Simulation summary

crystal; space group; system; method; remark; bulk modulus [GPa]
TiZrCN; No. 99; -; PET-OMat-S (machine-learned potential); -; 233
Ba2Au2Te2Se; C2/m; -; PET-OMat-S (machine-learned potential); -; 27
HgZn6Te7; R3m; -; Stillinger-Weber (force field); -; 50
Cu2SiS2Te; No. 44; -; PET-OMAD-S (machine-learned potential); -; 76
Ca2YSe3; No. 164; constrained to the Ca2YS3 lattice; GGA-PBEsol; -; 101
TaWNiAl; F-43m; -; EAM (force field); -; 144
BaSrSTe; R3m; -; DFT-LDA; -; 45
L12 ZrIr3; Pm-3m; at 2 GPa; HISS+SOC; -; 322
Nb2CoRu3; No. 65; -; PET-OMat-S (machine-learned potential); -; 235
Ti5Mo2; No. 139; -; SevenNet-l3i5 (machine-learned potential); doubtful: it relaxed to a cell whose proportions differ from the given one's by over 8%; 134
ScZr2Ag3Al3; No. 38; -; PET-MAD-S 1.6 (machine-learned potential); -; 104
LuZrN2; No. 123; -; r²SCAN; -; 227
NbMnPd6; No. 123; -; GGA-PBEsol; -; 202
Ca2LaNbO6; C2/m; -; MACE-MPA-0 (machine-learned potential); -; 123
La2MnCo3P4; No. 115; -; GGA-PBEsol; -; 159
Zn8Sn; No. 139; constrained to the Cu8Sn lattice; r²SCAN; -; 220
Co2Pt5Ni5; No. 12; -; EAM (force field); -; 208
LiCaBN2; No. 119; -; DFT-LDA; -; 70
Al2Ge2Te7; No. 12; -; PET-OMat-S (machine-learned potential); -; 20
Ni2PdIn4; No. 166; -; GGA-PBEsol; -; 98
Co2TiSi2; I4/mmm; -; GGA-PBEsol; -; 196
CuAuNiSn2; No. 156; -; DFT-LDA; -; 128
MgCd3S2Se2; No. 160; -; r²SCAN; -; 55
TiRh4Al5; No. 123; -; PET-OMAD-S (machine-learned potential); -; 164